Calculated properties

Crystal; System; Functional; Remark; log10 reaction rate (s⁻¹ per free site, from gas, 1 Torr, 25 °C); log10 reaction rate (s⁻¹ per free site, from gas, 1 Torr, 250 °C); log10 reaction rate (s⁻¹ per free site, from gas, 1 Torr, 600 °C); Base-10 logarithm of the first-order rate constant in s⁻¹ for reaction of the adsorbed reactant at 25 °C; Base-10 logarithm of the first-order rate constant in s⁻¹ for reaction of the adsorbed reactant at 250 °C; Base-10 logarithm of the first-order rate constant in s⁻¹ for reaction of the adsorbed reactant at 600 °C
α-cristobalite SiO2(101) slab terminated by 4.9 single Si–OH groups per nm² of surface; "etch step (*O)2SiCl2 + HCl(g) → (*O)SiCl3 + *OH (HCl breaking the Si-O back bond; once the site has reacted with 1 HCl), 1.63 nm² cell"; transition-state theory on rev-vdW-DF2//r2SCAN+rVV10; r2SCAN+rVV10 missed its lab check on barriers; -20.7; -11.0; -5.8; -17.0; -4.5; 2.0